- Hf1 Ni2 Si2 in I4/mmm, No. 139, point defect Ge_{Si}, 1 out of 18: BEEF-vdW mean density of states in a window of roughly ±0.4 eV centred on EF 0.543 states/eV per atom
- Fe8Co in I4/mmm, (100) surface, 8.4 Å film: DFT (r2SCAN) mean density of states in a window of roughly ±0.2 eV centred on EF 0.710 states/eV per atom, spin polarization near the Fermi level -63.89 %, maximum site-projected spin moment 3.261 Bohr magnetons
- ordered In0.2Ga0.4Al0.4P0.6Sb0.4 in C2, No. 5: N12-SX calculated electronic band gap 1.3 eV
- Hf1 Se1(100) surface in I4_1md, No. 109, thickness t = 8.8 Å: TASK E_vac − EF 3.8 eV
- Cs2SbOF5 in I4mm, (100) surface, 6.3 Å film: DFT (r2SCAN) EA 2.1 eV
- ordered In0.8Ga0.2P0.8Sb0.2(100) surface in Imm2, No. 44, thickness t = 8.4 Å: r2SCAN+SOC (remark: doubtful: it includes the strain energy of another functional's geometry) γ_surf 0.6 J m⁻²
- Cr1 Nb5(010) surface in Cmmm, No. 65, thickness t = 6.7 Å: DFT (PBEsol) γ_surf 2.4 J m⁻²
- Fe1 La1 Mn1 Si2(100) surface in I-4m2, No. 119, thickness t = 7.9 Å: PBEsol+DMFT largest paramagnetic-state d-shell local moment at long times 3.221 Bohr magnetons, instantaneous d-shell moment (maximum over sites) 3.421 Bohr magnetons
- Cd1 In1 Li1 Se2 Te1 in P1, No. 1: hybrid DFT (HSE06) shear modulus (VRH average) 14.63 GPa, aggregate Young's modulus Y (VRH) 38.29 GPa, mixing energy relative to LiCdInSe3 and LiCdInTe3 in the Cm structure 1.461 meV per atom, ν (Hill average) 0.309, vL (polycrystal) 3.278 km s⁻¹, transverse elastic wave velocity in the polycrystal 1.724 km s⁻¹
- filled skutterudite SrRu4Sb12, point defect Bi_{Sb}, 1 out of 24: DFT (PBEsol) energy of substitution 0.5 eV
- TiTa2W4 in C2/m: EAM (force field) min. optical phonon freq. at Γ (imag. as negative) 102.6 cm^-1
- In1 Ni4 Sn6 in I-42m, No. 121: PET-OMat-S (machine-learned potential) (remark: without LO-TO splitting) highest Γ-point phonon frequency 215 cm^-1
- ordered Ga0.5Al0.5As0.875Sb0.125 in Cm, No. 8, neutral point defect V_{Al} (site 4 of 4), calculated in a cell of 32 atoms: DFT (PBEsol) (remark: doubtful) total spin magnetic moment of the cell 0.351 Bohr magnetons, maximum site-projected spin moment 0.085 Bohr magnetons
- Ag4 Pd1 Sn1(100) surface in C2/m, No. 12, thickness t = 8.6 Å: DFT (PBEsol) (remark: doubtful) E_vac − EF 4.4 eV
- Al2 Ba2 Zn1 in C2/m, No. 12, point defect Hg_{Zn}, 1 out of 7: BEEF-vdW mean density of states in a window of roughly ±0.4 eV centred on EF 0.766 states/eV per atom
- Ag3 N1 O3 Se1 in R3c, No. 161, point defect Sn_{Se}, 1 out of 4: PET-OMat-S (machine-learned potential) energy of substitution -0.6 eV
- Mn2 Ta3 W1, (101) thin film, film thickness ~12 Å, {310}-oriented with respect to the parent cubic axes, Cr in place of the outermost Mn: HISS magnetization M 0.3 μB per atom
- Hf5NbPd4Al6 in Amm2: mBEEF (remark: doubtful: it includes the strain energy of another functional's geometry) mixing energy relative to Hf3Pd2Al3 and Nb3Pd2Al3 in the P-62m structure 2.763 meV per atom
- Ca1 P1 Pt1(11-20) surface in P-6m2, No. 187, thickness t = 4.0 Å: SevenNet-l3i5 (machine-learned potential) γ_surf 0.9 J m⁻²
- Ba2 Bi5 Ga1 in I4mm, No. 107, point defect Al_{Ga}, 1 out of 4: SG4 (remark: doubtful) mean density of states in a window of roughly ±0.4 eV centred on EF 0.504 states/eV per atom
- K1 S3 Tl1 in Cc, No. 9: hybrid DFT (HSE06) calculated largest spacing between adjacent energy levels near the Fermi level 1.852 eV, calculated gap between the highest occupied and lowest unoccupied levels 1.852 eV
- Ge4 Si3 in I-4m2, No. 119, neutral point defect Ge_{Si} (site 2 of 3), Si-rich environment, 70 atoms per supercell: SevenNet-0 (machine-learned potential) defect formation energy 0.0 eV
- C2 N1 Y6(010) surface in C2/m, No. 12, thickness t = 5.3 Å: BEEF-vdW E_vac − EF 3.1 eV
- kieserite-type H2MnSeO5, neutral point defect V_{Mn}, 36-site supercell, all Δμ = 0 relative to the elemental phases: DFT (PBEsol) (remark: not the ground state) defect formation energy 2.4 eV
- CeSb in Fm-3m, (110) surface, 13.3 Å film: DFT (PBEsol) E_vac − EF 3.3 eV
- Cu2 Si1 Te4 in I-42m, No. 121: MS-PBEl mean density of states in a window of roughly ±0.4 eV centred on EF 0.589 states/eV per atom
- Y2NiAl8 in P4/mmm, neutral Ni-on-Al antisite (site 3 of 3), 33-atom cell, from the pure elements: DFT (r2SCAN) defect formation energy 0.4 eV
- MnFe5Ni6 in C2/m, (100) surface, 18.2 Å film: DFT (PBEsol) mean density of states in a window of roughly ±0.2 eV centred on EF 0.949 states/eV per atom, spin polarization near the Fermi level -18.91 %, maximum site-projected spin moment 2.844 Bohr magnetons
- Hf2 N4 Zr3(10-10) surface in P-3m1, No. 164, thickness t = 11.1 Å: DFT (LDA) (remark: doubtful: it includes the strain energy of another functional's geometry) γ_surf 3.0 J m⁻²
- ordered In0.5Ga0.5S(010) surface in P2_1/m, No. 11, thickness t = 5.5 Å: HISS calculated electronic band gap 2.5 eV
- ordered Ge1.5Si1.5C in Pmm2, No. 25, neutral point defect V_{Si} (site 1 of 3), calculated in a cell of 32 atoms: rSCAN mean density of states in a window of roughly ±0.4 eV centred on EF 0.111 states/eV per atom
- Be2HgZnS4 in Cm, neutral S vacancy (next to 1 Be, 2 Hg and 1 Zn), 32-atom cell: hybrid DFT (HSE06) calculated largest spacing between adjacent energy levels near the Fermi level 3.097 eV, calculated gap between the highest occupied and lowest unoccupied levels 3.097 eV